{"compound": "methylated amorphous SiO₂ as a model for SiOCH, with 2.8 Si–CH₃ nm⁻² and 1.4 OH nm⁻²", "system": "reaction AsH3 → AsH2* + H* (with the H going to the surface's O, opening one of the surface's Si-O bonds), supercell area of 1.45 nm²", "method": "rev-vdW-DF2//r2SCAN+rVV10", "remark": "r2SCAN+rVV10 missed its lab check on barriers; a lower path may exist; one patch of a glass that a learned potential made; the slab may have a lower form", "activation barrier (from the adsorbed state) [eV]": 2.64, "transition-state energy (relative to the separated reactants) [eV]": 2.29}